According to revPBE+D3, cubic Laves phase HfZn2 has a magnetic moment per atom of 0.27 Bohr magnetons per atom. At the GGA-PBE level, Li2EuGeS4 (space group I-42m) shows an average volume per atom of 20.8 Å^3/atom.